* single adsorbed Cu atom on Cu(111) surface-alloyed with Ni to 25% of the top layer: transition-state theory on r²SCAN+rVV10 (remark: not checked against measurements; the added element's arrangement is assumed) rate per path of hopping in the easiest direction (25 °C) 8.7e+08 s⁻¹, rate per path of hopping in the easiest direction (100 °C) 4.1e+09 s⁻¹, rate per path of hopping in the easiest direction (250 °C) 2.4e+10 s⁻¹, rate per path of hopping in the easiest direction (400 °C) 6.4e+10 s⁻¹
* single W adatom on a monolayer of W adopting the in-plane lattice of Ru(0001): transition-state theory on r²SCAN+rVV10 (remark: not checked against measurements; the added element's arrangement is assumed) rate per path of hopping in the easiest direction (25 °C) 1.6e+08 s⁻¹, rate per path of hopping in the easiest direction (100 °C) 1.1e+09 s⁻¹, rate per path of hopping in the easiest direction (250 °C) 1e+10 s⁻¹, rate per path of hopping in the easiest direction (400 °C) 3.4e+10 s⁻¹